Simulation summary

crystal & space group & system & method & remark & result \\
\hline
BaIr & R$\bar{3}$m & - & r2SCAN & without LO-TO splitting & top zone-centre optical mode 124 cm^-1 \\
ZnTiN$_{2}$ & I$\bar{4}$2d & (001) in-plane biaxial strain of +3% & r2SCAN & - & ε$_{⊥}$ (normal to the (001) plane) -3.931 % \\
Pd$_{3}$In & Pm$\bar{3}$m & -1.6% strain applied along the [110] axis & r2SCAN & - & density 11.31 g/cm^3; average nearest-neighbor distance ⟨d$_{NN}$⟩ 2.782 Å; shortest Pd–neighbor distance in the first coordination shell 2.782 Å; largest Pd–ligand distance in the first coordination shell 2.837 Å; mean lateral strain ε$_{lat}$ 0.627 % \\
LaZnSi & P$\bar{6}$m2 & (0001) in-plane biaxial strain of +3% & LDA & without LO-TO splitting & top zone-centre optical mode 293 cm^-1 \\
Ti6SeO5 & P-62m & -1% biaxial strain in the (10-10) plane & HSE06 & - & calculated electronic band gap 0.00 eV \\
KCuCl$_{2}$ & R$\bar{3}$m & +2% (0001) biaxial strain, out-of-plane dimension fixed & r2SCAN & - & static relative permittivity 3.4 \\
ZrPtGa & P63/mmc & +0.75% uniaxial strain along [11-20] & r2SCAN+SOC & - & D(E) averaged from about 0.2 eV below to about 0.2 eV above E$_{F}$ 0.551 states/eV per atom; total energy per atom referenced to zero strain 0.671 meV atom⁻¹; uniaxial stress σ (positive in tension) 1.604 GPa \\
CsNaPH & P3m1 & at a pressure of 1 GPa & DD-r2SCANH & - & calculated electronic band gap 2.84 eV \\
ZnGeTeO6 & P312 & - & AK13 & - & ε$_{∞}$ (isotropic average) 3.658; directionally averaged long-wavelength refractive index 1.913; n$_{e}$ − n$_{o}$ -0.166 \\
MgZnSSe & R3m & +3% (10$\bar{1}$0) biaxial strain, out-of-plane dimension fixed & PBEsol & without LO-TO splitting & top zone-centre optical mode 351 cm^-1 \\
InAl3P3As & Pm & - & DD-RSH-CAM & - & calculated electronic band gap 2.22 eV \\
Sr$_{2}$CoAuP$_{2}$ & P$\bar{6}$m2 & - & HSE06 & doubtful & largest local magnetic moment (spin contribution) 2.033 μB \\
Mg2Cd4Se5Te & P3m1 & - & HISS & - & mean atomic volume 28.8 Å3/atom \\
PdAuCu & I4mm & same cell size and shape as PdAuAg & r2SCAN & - & basal-plane resistivity due to electron-phonon scattering at room temperature 4.972 μΩ cm; ρ$_{ph}$(300 K) along c 5.237 μΩ cm; electron-phonon coupling strength λ 0.233; electron MFP at room temperature 20.67 nm \\
NbW2Mo9 & Immm & -0.75% biaxial strain in the (010) plane & HISS & - & calculated electronic band gap 0.00 eV \\
Ti$_{4}$CSb$_{2}$N & P$\bar{3}$m1 & - & LDA & - & D(E) averaged from about 0.2 eV below to about 0.2 eV above E$_{F}$ 0.597 states/eV per atom \\